Calculated properties

Within HSE06 + spin-orbit coupling, tetragonal Ga2AuCuS4 in I-4 is found to have a undoped Seebeck coefficient (900 K) of -664 μV/K.